PBEsol run on (001) RbCu₂I₃ surface in Pnma, orthorhombic, 16.6 Å film finished: ionization energy = 5.1 eV
HSE12 run on (010) BaHOCl surface in Pnma, orthorhombic, 11.9 Å film finished: electron affinity = 0.8 eV
PBEsol run on US₂O₉ in P-1, triclinic, N_O defect (site 2 of 9), 2.78% N (remark: doubtful: the result may have an error that comes from the set-up or the analysis) finished: largest spin moment on one atom = 0.393 μB
r2SCAN run on IrRh in R-3m, rhombohedral, V_Ir⁰ defect, 32-atom cell, Rh-rich (remark: doubtful) finished: formation energy = 1.7 eV
vdW-DF3-opt2 run on Mg₄Pd₂GaAl in P-6m2, hexagonal, In_Pd defect (next to 3 Al and 8 Mg), 1 in 8 (remark: doubtful) finished: density of states within about 0.4 eV of the Fermi level = 0.253 states/eV per atom
r2SCAN run on (110) Ti₂WRh surface in P4/mmm, tetragonal, 6.6 Å film finished: work function = 4.5 eV
MACE-MPA-0 (machine-learned potential) run on (101) MnRh₅In₄ surface in P4/mmm, tetragonal, 12.4 Å film finished: surface energy = 1.8 J/m2
mBEEF run on BaAg₂ in P6/mmm, hexagonal finished: density of states within about 0.2 eV of the Fermi level = 0.374 states/eV per atom, mean Fermi velocity = 6.310 10⁵ m/s
r2SCAN run on (11-20) La₃BiS₂ surface in P-3m1, trigonal, 8.6 Å film finished: surface energy = 0.9 J/m2
PBEsol run on CsPbBiCl₆ in P312, trigonal finished: shear modulus (Hill average) = 3.35 GPa, Young's modulus (Hill average) = 9.15 GPa, elastic constant C11 = 20.71 GPa, elastic constant C12 = 14.95 GPa, elastic constant C13 = 8.39 GPa
SevenNet-0 (machine-learned potential) run on Sc4RhPd2Ag in R-3m finished: volume = 18 Å³/atom
HSE06 run on Cu3Au-type PtCu₃, Sn_Pt defect, 1 in 8 finished: density of states within about 0.4 eV of the Fermi level = 0.179 states/eV per atom
r2SCAN run on BaLaNSe in Pca21 finished: formation energy = -1.9 eV/atom
SCAN+rVV10 run on Bi₂Sb₂S₃Te₃, V_Te⁰ defect (6-fold site) in a sheet, 20-atom cell, from the pure elements finished: formation energy = 1.4 eV
HSEsol run on (010) Sc₄N₂Se₃ surface in C2/m, monoclinic, 7.3 Å film finished: calculated smallest direct gap = 2.412 eV
BEEF-vdW run on famatinite Cu₃SbS₄ in I-42m, tetragonal, In_Sb defect, 1 in 4 finished: substitution energy = -1.0 eV